Task: estimate the PBE0-D3(BJ) result for the gas-phase reaction SiHF3 → SiF2 + HF.
Answer: magnitude of the transition state's imaginary frequency 1312 cm-1, Si-F distance in the transition state (breaking bond) 1.885 Å, Si-H distance in the transition state (breaking bond) 1.65 Å and F-H distance in the transition state (forming bond) 1.18 Å

Q: What does r2SCAN meta-GGA give for an O atom (of a hydroxyl; neighbours Zn at 1.97 Å (which has 4 O), Zn at 1.99 Å (5 O), Zn at 2.02 Å (3 O); H at 1.014 Å; 1.01 Å from the defect) at interstitial H (charge -1; as a hydroxyl; nearest metals Zn at 2.2 Å, Zn at 2.3 Å, Zn at 2.4 Å, Zn at 2.6 Å and In at 2.8 Å) in amorphous In-Zn oxide (In:Zn = 1:3) (remark: not checked against measurements; a learned potential made the glass; it may ionize in a larger cell; metals trap two of the electrons, and in HSE06 such forms are almost never as stable as charge +1; without the cell's charged background, about 0.2 eV higher per unit of positive charge; with the core hole its sign may differ)?
A: The initial-state O 1s binding-energy shift (relative to its element's mean in the defect-free film) is 0.21 eV and the initial-state O 1s binding-energy shift (relative to the same atom without the defect) is 0.20 eV.

Q: What does harmonic transition-state theory on optB88-vdW//rev-vdW-DF2 give for the surface reaction SiH3SiH2SiH2* → SiH3SiH2* + SiH2* on the Si termination of TiSi(210) indexed with b < c < a (remark: the same calculation in rev-vdW-DF2 missed its lab check on barriers)?
A: The log10 of the backward rate constant in s⁻¹ (300 °C, per site at unit coverages) is 5.7.

Q: What does RPBE on r²SCAN+rVV10 geometries give for single Cr atom on freestanding 1H-WSe2 monolayer with an Se divacancy formed by removing the top and bottom Se atoms of one column (remark: the same calculation in r2SCAN+rVV10 missed its lab check)?
A: The binding energy (at its deepest site, against the free atom, positive if bound) is 1.77 eV and the energy relative to an adatom on the pristine sheet (at its deepest site) is -1.36 eV.

Q: What does r²SCAN+rVV10//rev-vdW-DF2 give for Cl adatom on Ru(0001) (remark: the same calculation in rev-vdW-DF2 missed its lab check on binding energies)?
A: The harmonic free energy of adsorption at 10 Pa (200 °C) is -3.18 eV, the harmonic free energy of adsorption at 10 Pa (300 °C) is -2.97 eV and the harmonic free energy of adsorption at 10 Pa (400 °C) is -2.76 eV.

Task: estimate the r²SCAN+rVV10 result for SF6/a-SiO2 with 4.1 surface OH groups per nm² (coverage 0.69 per nm², intact) (remark: one small patch, and a learned potential made the glass; the surface is metastable, as it has a lower form).
Answer: deformation energy of the surface 0.00 eV, deformation energy of the adsorbate 0.01 eV, interaction energy of the deformed adsorbate and surface -0.42 eV and nonlocal dispersion term of the adsorption energy -0.28 eV

Q: What does r²SCAN with semicore states give for an In atom (bonded to 6 O at 2.14 to 2.27 Å) in amorphous mixed oxide of indium, gallium and zinc in the atomic proportions 5:1:3 (defect-free, quenched sample 4) (remark: such values missed their lab check, which had only other elements; a learned potential made the glass)?
A: The quadrupole coupling C_Q of ¹¹⁵In is 72 MHz.

Task: estimate the one-shot HSE06 on r²SCAN+rVV10 orbitals and geometries result for a vacuum-separated ZrO2 (100) slab containing 6 cation planes and constructed from the non-centrosymmetric orthorhombic structure (space group Pca2_1) (polar axis c, with 2 H2O taken up on each face per 26 Å² cell) (remark: this method missed its lab check; sensitive to the arrangement of H; the k-mesh can miss a band edge).
Answer: ionisation energy (from the bulk band edge, mean of both faces) 7.04 eV

Task: estimate the LAK on r²SCAN geometries result for an O atom (neighbours Ga at 1.87 Å (which has 3 O), Ga at 1.95 Å (5 O), Zn at 2.10 Å (4 O), Ga at 2.20 Å (5 O); 2.94 Å from the defect) at an O vacancy (charge +1; the missing O was bonded to 2 Ga and 2 Zn; nearest metals Ga at 1.8 Å, Ga at 2.0 Å, Zn at 2.5 Å, Zn at 2.5 Å and Zn at 2.8 Å) in a-Ga-Zn-O (cation ratio Ga:Zn = 2:1) (remark: a learned potential made the glass; this form is never the stable one in HSE06).
Answer: net s spin on the atom (in its PAW sphere) 0.006 electrons and net p spin on the atom (in its PAW sphere) 0.051 electrons

Q: What does B2GP-PLYP-D3(BJ)//ωB97X-D3(BJ) give for the gas-phase dissociation Mo(SiMe3)F5 → MoF5 + SiMe3 (remark: not checked against measurements; the neutral has a lower form)?
A: The bond dissociation energy at 0 K is 1.55 eV.

Q: What does r²SCAN with semicore states give for a Ga atom (bonded to 4 O at 1.81 to 1.90 Å) in amorphous mixed oxide of indium, gallium and zinc in the atomic proportions 1:3:6 (defect-free, quenched sample 4) (remark: such values missed their lab check; a learned potential made the glass)?
A: The quadrupole coupling C_Q of ⁷¹Ga is -15.6 MHz.

Q: What does TASK on r²SCAN geometries give for Si-site-doped SiGe (F-43m) with 7.3×10²⁰ P atoms per cm³ (3.12% of that sublattice) (ordered alloy, periodic array of neutral dopants, at the undoped r2SCAN lattice, no spin-orbit coupling) (remark: not checked against measurements)?
A: The Fermi level above the conduction band edge (undoped host with as many electrons in jellium) is 0.239 eV.

Task: estimate the r2SCAN meta-GGA result for an O atom (neighbours Ga at 1.86 Å (which has 4 O), Ga at 1.92 Å (4 O), In at 2.12 Å (6 O), In at 2.62 Å (6 O); 2.42 Å from the defect) at interstitial H (charge -1; as H on metal; nearest metals Ga at 1.9 Å, In at 2.0 Å, Zn at 2.5 Å, In at 3.0 Å and In at 3.1 Å) in amorphous In-Ga-Zn oxide (In:Ga:Zn = 2:1:1) (remark: such values missed their lab check; a learned potential made the glass; usually not the lowest form at this charge; the sign means little, as η is near 1).
Answer: quadrupole coupling C_Q of ¹⁷O -2.33 MHz and field-gradient asymmetry η 0.88

Q: What does transition-state theory on rev-vdW-DF2//r²SCAN+rVV10 give for the reaction Si-H* + GaMe3 → Si-GaMe2* + CH4 (ligand exchange on a hydrogen-ended surface) on H-terminated Si(111) (one H per surface Si atom) (1.15 nm² cell) (remark: not checked against measurements)?
A: The log10 of the rate constant of crossing the barrier in s⁻¹ (from the adsorbed state, 300 °C) is 2.1 and the log10 of the rate constant of crossing the barrier in s⁻¹ (from the adsorbed state, 400 °C) is 3.5.

Q: What does PBEsol (partly with r²SCAN force constants) + T-matrix and Boltzmann transport give for the point defect P(Si) in zinc blende SiC (charge +1, no free-carrier scattering, 1e20 defects/cm³) (remark: the same calculation in r2SCAN missed its lab check on dopants that give free carriers; the defect's scattering is probably a little low)?
A: The lattice thermal conductivity at 300 K (with only the defect's force-constant change) is 452 W/(m K).

Task: estimate the r2SCAN meta-GGA result for V(Ga)–Si(Ga) in indium gallium zinc oxide (InGaZnO4) in #10 (Ga and Zn ordered in rows, charge -2).
Answer: Bader charge of Zn (mean over 2 atoms 4.3 Å from the defect's centre) 1.33 e and Bader charge of Ga (one atom 4.9 Å from the defect's centre) 1.93 e